First-principles data

Q: What does r²SCAN+D3(BJ) give for a sheet of Sn3ZnO4 (Pmm2) (2 layers) (remark: doubtful)?
A: The E_vac − E_CBM is 3.61 eV.

Q: What does DFT (PBE) give for the (11-20) face of Al3PAs2 (No. 156) (4.0 Å film)?
A: The E_vac − E_CBM is 3.87 eV.

Q: What does DFT (PBE) give for the (100) face of hafnium titanate (No. 119) (3.9 Å film)?
A: The E_vac − E_CBM is 3.58 eV.

Task: estimate the PBEsol+U result for the (010) face of lithium metatitanate (No. 71) (7.9 Å film).
Answer: E_vac − E_CBM 2.52 eV

Task: estimate the PBE+D3(BJ) result for a 2D slab of yttrium bromide (No. 12) (2 layers).
Answer: E_vac − E_CBM 3.56 eV

Task: estimate the DFT (r2SCAN) result for the (010) face of Ga5AlAs6 (No. 8) (12.2 Å film).
Answer: E_vac − E_CBM 4.02 eV

Q: What does DFT (PBE) give for a neutral Se-on-Pt antisite in a sheet of PtSe2 (36-atom cell)?
A: The E_vac − E_CBM is 4.44 eV.

Task: estimate the BLYP result for the (010) face of gold(III) oxide (No. 43) (6.4 Å film).
Answer: E_vac − E_CBM 6.15 eV

Q: What does DFT-LDA give for a 2D slab of BiSbTe3 (No. 160) (1 layer)?
A: The E_vac − E_CBM is 4.57 eV.

Q: What does hybrid DFT (HSE06) give for a sheet of W2S3Se (Pmn21) (2 layers) (remark: doubtful)?
A: The E_vac − E_CBM is 4.16 eV.

Task: estimate the RPBE result for the (11-20) face of Ga4InSb5 (No. 160) (4.4 Å film).
Answer: E_vac − E_CBM 3.44 eV

Task: estimate the rSCAN result for a 2D slab of GaInSe2 (No. 186) (3 layers) (remark: doubtful).
Answer: E_vac − E_CBM 4.27 eV

Task: estimate the DFT (PBEsol) result for the (110) face of Au2NaCs (No. 123) (5.6 Å film).
Answer: E_vac − E_CBM 2.79 eV

Q: What does HSE06@PBE give for the (100) face of SnHfO4 (No. 65) (10.2 Å film)?
A: The E_vac − E_CBM is 5.64 eV.

Task: estimate the DFT (r2SCAN) result for the (111) face of cubic silver oxide (11.1 Å film).
Answer: E_vac − E_CBM 4.52 eV

Task: estimate the PBE+D3(BJ) result for a sheet of 1T-HfSe2 (P-3m1) (4 layers).
Answer: E_vac − E_CBM 5.08 eV